First-principles data

rev-vdW-DF2 predicts that Al(EtCp)Cl adsorbed on Al/Co-terminated CoAl(110) has a shortest Al–Co bond length between adsorbate and surface of 2.40 Å, a minimum Al(ads)-Al(surf) bond distance of 2.54 Å, a shortest C–Co bond length between adsorbate and surface of 2.07 Å, a shortest C–Al bond length between adsorbate and surface of 2.27 Å, a max. C-C bond length (adsorbate) of 1.53 Å and an Al–C bond distance in the adsorbate of 2.17 Å.